Calculated properties

Crystal  Symmetry  Method  Average Li-site bond length (first coordination sphere) [angstrom]
Li<sub>4</sub>S<sub>4</sub>SeTe  C2/m  HSE06  3.081